Computed values

We ran HSE06 on Pb3S2I2 (C2/m) and found that its unit-cell edge length a is 14.02 angstrom, its lattice parameter b is 4.293 angstrom, its lattice parameter c is 8.534 angstrom, its mass density is 6.161 g/cm^3, its average distance from each atom to its closest neighbor is 2.905 angstrom and its β angle of the conventional unit cell is 99.48 deg. We ran r2SCAN on the point defect Sn_Si (8-fold site) in Sr3Si5 (P31m) (sublattice concentration 1/15) and found that its unit-cell edge length a is 7.230 angstrom, its lattice parameter c is 4.576 angstrom, its average nearest-neighbor distance at the 2-coordinate dopant site is 2.629 angstrom and its relative change in volume per atom is 2.079 %. When a neutral Ge vacancy (next to 4 Nb, 1 Sc and 4 Y) in YScNb2Ge2 (P4mm) (24-atom cell) is calculated with r2SCAN, the DOS within ~0.4 eV of E_F is 0.860 states/eV per atom. We ran MACE-MPA-0 (machine-learned potential) on Bi3Ba (C2/m) and found that its V/N is 39 Å^3/atom.